DFT (r2SCAN) gives rhombohedral Be₄ScC₂N (space group No. 166) a calculated density of 3.03 g/cm3, a decomposition energy (negative if stable) of 210 meV per atom and a cohesive energy Ec of 5.46 eV/atom.
r2SCAN+DMFT at 600 K, paramagnetic gives tetragonal zirconium niobium oxide ZrNbO₄ (space group No. 113) a largest single-axis instantaneous local moment from dynamical mean-field theory of 1.38 μ_B and a maximum persistent local magnetic moment along one axis in the paramagnetic state (DMFT) of 0.00 μ_B.
HSE06 fit to orders, Monte Carlo predicts that grattarolaite (Fe₃O₇P) (space group No. 160) (transition: Néel) has a Néel temperature TN from a fit to HSE06 energies of magnetic orderings of 204 K. In the lab, Fe3O7P (R3m) shows a Néel temperature of 175 K (magnetic susceptibility).
r2SCAN+rVV10 predicts that FeHfNS2 (space group P3m1) has a ΔEf of -1.15 eV/atom.
DFT (r2SCAN) gives La3NiO4 (space group R-3m) a ΔEf of -3.06 eV/atom.
DFT (r2SCAN) predicts that rhombohedral zirconium titanium niobium nitride ZrTi₂Nb₂N₅ (space group No. 166) has a calculated density of 7.03 g/cm3, a decomposition energy (negative if stable) of 59 meV per atom, a cohesive energy Ec of 6.83 eV/atom and a Fermi-level density of states of 0.38 per eV per atom.
r2SCAN+rVV10 predicts that monoclinic SiTe₃ (space group No. 14) has a mean atomic volume of 33.2 Å³/atom.
the learned potential PET-OMATPES, at its own relaxed structure and not DFT's predicts that tetragonal CoGaAl intermetallic (space group No. 139) has a MLIP-relaxed volume of 14.68 Å³/atom, an E_f (MLIP energies, MLIP-relaxed geometries) of -0.261 eV/atom and a ML-potential decomposition energy (negative if stable, all structures relaxed with the same potential) of 118 meV per atom.